- pair of neutral Sb atoms in vacuum, lowest-lying state found, measured from the free-atom dissociation limit: scalar-relativistic CCSD(T) (remark: not checked against measurements) interatomic potential at 0.9 Å 481.2 eV, interatomic potential at 1 Å 304.7 eV, interatomic potential at 1.1 Å 194.1 eV, interatomic potential at 1.2 Å 125.4 eV, interatomic potential at 1.3 Å 82.11 eV, interatomic potential at 1.4 Å 54.24 eV
- a single Pt adatom on bare GaN(10-10): transition-state theory on r2SCAN+rVV10 (remark: this method missed its lab check on barriers) hop frequency per pathway in the easiest direction at 25 °C 0.0063 s⁻¹, hop frequency per pathway in the easiest direction at 100 °C 5.6 s⁻¹, hop frequency per pathway in the easiest direction at 250 °C 13000 s⁻¹, hop frequency per pathway in the easiest direction at 400 °C 930000 s⁻¹